Computed values

Compound, System, Method, Remark, Result
hydroxylated m-HfO2 (-111) bearing 2.3 on-top OH/nm² and 2.3 bridge-bonded OH/nm², "recoil ejection of O from the surface, kick along the outward normal to the O atom, which has 3 O-Hf bonds to the surface and lies 1.75 Å below the highest atom, 1.31 nm² cell at 0 K", RPBE on r2SCAN geometries, not checked against measurements, energy cost of removing a neutral oxygen atom with all atomic positions fixed 8.99 eV
α-cristobalite SiO2(101) slab with single (Q3) silanols at a coverage of 4.9 nm⁻², "C atom (in C8H19HfN2O2; bonded to 2 H, N and C; one of 2 alike) of the adsorbed product of the step O-Hf(NEtMe)3* + AcOH → O-Hf(NEtMe)2(OAc)* + HNEtMe (earlier: Hf(NEtMe)4 binds at O-H and loses NEtMe as HNEtMe), coverage 0.61 per nm²", r2SCAN+rVV10, the product may have lower forms, bond length d(C-H) 1.10 Å; bond length d(C-N) 1.46 Å; d_C-C 1.53 Å; z − z(top heavy atom of the adsorbate-free surface) 2.1 Å